OH-terminated amorphous SiO2 (4.1 OH nm⁻²), band of the rock of CH3 bonded to C (mixed with the rock of CH3 bonded to N; rock of CH2 bonded to C and N; the highest in wavenumber of 4 such; one mode per cell) at the reacting site after the step O-H* + Hf(NEtMe)4 → O-Hf(NEtMe)3* + HNEtMe, 1.5 nm² surface cell by rev-vdW-DF2 (remark: such values missed their lab check in r2SCAN+rVV10; one small patch, and a learned potential made the glass; the product may have lower forms) => harmonic wavenumber 1194 cm-1
diamond cubic Si in Fd-3m, Bi on Si's site next to interstitial N, charge +2, Cs symmetry, local vibrational mode: the highest of 3 by RPBE at r²SCAN's lattice => harmonic wavenumber (64-site cell, one k-point) 877 cm-1
hydroxyl-covered (0001) face of alpha-Al2O3 with 15.3 bridged OH groups/nm², band of the rock of SiH2 bonded to Cl and O (mixed with the twist of SiH2 bonded to Cl and O; one mode per cell) at the reacting site after the step O-H* + SiH2Cl2 → O-SiH2Cl* + HCl, 1.4 nm² surface cell by r²SCAN+rVV10 (remark: such values missed their lab check in r2SCAN+rVV10; the product may have lower forms) => harmonic wavenumber 671 cm-1
β-Si3N4 in P63/m, Hf on Si's site next to Mg on Si's site, charge 0, C1 symmetry, local vibrational mode: the 2nd highest of 4, mostly of atoms other than the defect's Mg by PBEsol at r²SCAN's lattice (remark: may lie within the host's longitudinal optical band) => harmonic wavenumber 1149 cm-1
hydroxylated m-HfO2(001) with 7.6 bridging OH/nm², band of the bend of OH bonded to two Hf (the highest in wavenumber of 3 such; one mode per cell) at the reacting site after the step O-H* + SiMe3(NMe2) → O-SiMe3* + HNMe2, 1.1 nm² surface cell by PBEsol (remark: such values missed their lab check in r2SCAN+rVV10; the product may have lower forms) => harmonic wavenumber 1194 cm-1